Simulation summary

Within HSE06+D3, a sheet of Zr2TiS3Se3 (Cm) (1 layer) is found to have an ionization potential of 6.19 eV. SrMgAlSi3 (P3m1) was studied in PET-MAD-S 1.6 (machine-learned potential), where its atomic volume equals 20.2 Å^3/atom.